| formula | space group | system | functional | remark | d(Co–Co) (most elongated Co–Co bond, shear strain γ = 0%) [Å] | d(Co–Co) (most elongated Co–Co bond, shear strain γ = 1.4%) [Å] | d(Co–Co) (most elongated Co–Co bond, shear strain γ = 3.5%) [Å] | d(Co–Co) (most elongated Co–Co bond, shear strain γ = 7%) [Å] | d(Co–Co) (most elongated Co–Co bond, shear strain γ = 10.5%) [Å] | d(Co–Co) (most elongated Co–Co bond, shear strain γ = 14%) [Å] |
|---|---|---|---|---|---|---|---|---|---|---|
| cobalt monoaluminide | Pm-3m, cubic | in shear on (110) along [1-11], other stresses relaxed | r2SCAN meta-GGA | run without spin, though a magnetic state lies lower at the highest stress | 2.820 | 2.839 | 2.870 | 2.928 | 2.991 | 3.057 |